Simulation summary

According to optB88-vdW//rev-vdW-DF2, the elementary step CH3N(CH)NH2* + * → CH3NCH* + NH2* on Co(0001) (remark: not checked against measurements) has an energy change of the surface reaction, each species adsorbed on its own of -1.62 eV.

At the RPBE//rev-vdW-DF2 level, the reaction SiCl2CH3* → SiClCH3* + Cl* on Ni-terminated δ-Ni2Si(100) (axes b < a < c) (remark: not checked against measurements) shows an energy change of the surface reaction, each species adsorbed on its own of -0.06 eV.

At the optB88-vdW//r²SCAN+rVV10 level, the reaction Ru(tmm)(CO)3 → Ru(tmm)(CO)2* + CO (Ru(tmm)(CO)3 = tricarbonyl(trimethylenemethane)ruthenium) at a full inhibitor layer of (dimethylamino)trimethylsilane (bound by SiMe3(NMe2) + H* → SiC3H9* + C2H7N; 2.0 per nm²), less one molecule per cell, on β-Si3N4(0001) slab carrying 6.0 OH and 6.0 NH surface groups per nm² (1.50 nm² surface unit cell) (remark: not checked against measurements; the slab has a lower form) shows a ΔE, separated reactants → adsorbed products of 0.33 eV and a reaction energy to the fully separated products, referenced to the separated reactants of 0.54 eV.

At the r²SCAN+rVV10 level, the etch step (*NH)2(*O)SiF + H(g) → (*NH)(*O)SiHF + *NH• (H• breaking the Si-N back bond, from the Si side; NH in place of two of the site's O neighbours) on hydroxylated (101) surface of α-cristobalite SiO2 with 4.9 single silanol groups nm⁻² (surface unit cell of 1.63 nm²) (remark: not checked against measurements; the product is barely a minimum) shows a reaction energy ΔEr from the isolated reactants to the product of 1.10 eV.

At the RPBE//rev-vdW-DF2 level, the dissociation of adsorbed CH3NH2 into adsorbed CH3NH and H on Mo(110) (remark: not checked against measurements) shows an energy change of the surface reaction, each species adsorbed on its own of -0.60 eV.

At the RPBE//rev-vdW-DF2 level, the reaction CHC(C)O* → CC(C)O* + H* on Ru(10-15) (remark: not checked against measurements) shows an energy change of the surface reaction, each species adsorbed on its own of 0.03 eV.

At the RPBE//rev-vdW-DF2 level, the reaction Al(N(CH3)2)Cl2* → Al(N(CH3)2)Cl* + Cl* on Al/Ni-terminated NiAl(110) (remark: this method puts whole depositions too far uphill) shows an energy change of the surface reaction, each species adsorbed on its own of 0.37 eV.

At the rev-vdW-DF2 level, the reaction CH2NH2* → CHNH2* + H* on Al-terminated Al3Ta(110) (remark: not checked against measurements) shows an energy change of the surface reaction, each species adsorbed on its own of 1.05 eV.

At the optB88-vdW//r²SCAN+rVV10 level, the reaction SiH3Cl → SiH3* + Cl* on unpassivated, adsorbate-free p(2x2) Si(100) with asymmetric surface dimers (1.18 nm² surface unit cell) (remark: not checked against measurements) shows a ΔE, separated reactants → adsorbed products of -2.24 eV.

According to optB88-vdW//r²SCAN+rVV10, the reaction MoO2(acac)2 → MoO2(acac)* + acac* (MoO2(acac)2 = bis(acetylacetonato)dioxomolybdenum) on amorphous WO3 with an OH density of 4.1 nm⁻², as a model of native W oxide (1.46 nm² surface unit cell) (remark: not checked against measurements; one patch of a glass that a learned potential made) has a ΔE, separated reactants → adsorbed products of -2.19 eV.

According to RPBE//rev-vdW-DF2, the dissociation of adsorbed BHCl2 into adsorbed BCl2 and H on Ir(111) (remark: not checked against measurements) has an energy change of the surface reaction, each species adsorbed on its own of -0.78 eV.

According to optB88-vdW//rev-vdW-DF2, the loss of one H atom from adsorbed CH3C to the Al/Co-terminated CoAl(110) surface, leaving CH2C* and H* (remark: not checked against measurements) has an energy change of the surface reaction, each species adsorbed on its own of -0.13 eV.